Computed values

- WMoSSe3 (P3m1), -3% biaxial strain in the (0001) plane: PET-OMat-S+D3(BJ) (machine-learned potential) volume 18 Å³/atom
- In2SSe2 (#187): GGA-PBE volume 28 Å³/atom
- TlNaSb2S4 (#12): PET-OMAD-S (machine-learned potential) volume 24 Å³/atom
- Cd3AgNi3Co (#99): PET-OMat-S (machine-learned potential) volume 15 Å³/atom